Crystal	Space group	Theory	Remark	Formation energy referenced to the Pmma phases of ZrNiBi and ZrPdBi [meV atom⁻¹]
Zr4Ni3PdBi4	Fmm2	rev-vdW-DF2	doubtful: the cell and its end members may not have kept one structure	13.54
Zr$_{2}$NiPdBi$_{2}$	Pmm2, no. 25	SevenNet-0 (machine-learned potential)	doubtful: it includes the strain energy of another functional's geometry	15.34